DFT results

* α-cristobalite SiO2(101) with 4.9 single silanols per nm², band of the bend of OH bonded to Ta (mixed with the motion of the slab's own bonds; the 2nd highest in wavenumber of 3 such; 3 modes per cell) at the reacting site before the step Ta-O-H* + HfCl4 → Ta-O-HfCl3* + HCl (earlier: TaCl5 binds at O-H and loses Cl as HCl, then H2O replaces the grafted group's Cl with OH, releasing HCl (four times)), 1.6 nm² cell: r2SCAN+rVV10 (remark: such values missed their lab check in r2SCAN+rVV10; less sure, as it couples to atoms that were held) harmonic vibrational frequency of the band's lowest mode 700 cm^-1, upper end of the band's harmonic frequency range 744 cm^-1, harmonic wavenumber ν̃ probed by a surface-normal electric field 715 cm^-1, IR frequency in the harmonic approximation, with the E-field along the surface 734 cm^-1
* a-Si₃N₄ with NH₂ and NH surface densities of 4.3 and 4.3 nm⁻², band of the rock of CH3 bonded to N (the 3rd highest in wavenumber of 4 such; 3 modes per cell) at the reacting site after the step N-H* + Hf(NMe2)4 → N-Hf(NMe2)3* + HNMe2, 1.2 nm² cell: r2SCAN+rVV10 (remark: such values missed their lab check in r2SCAN+rVV10; one small patch, and a learned potential made the glass; the product may have lower forms) harmonic vibrational frequency of the band's lowest mode 1147 cm^-1, upper end of the band's harmonic frequency range 1163 cm^-1
* fully passivated Si(100)-2×1 with one OH on each dimer atom along one side of the row and one H on each along the other, band of the Si-O stretch of OH bonded to Si (mixed with the motion of the slab's own bonds; 4 modes per cell), 1.2 nm² cell: r2SCAN+rVV10 harmonic vibrational frequency of the band's lowest mode 800 cm^-1, upper end of the band's harmonic frequency range 829 cm^-1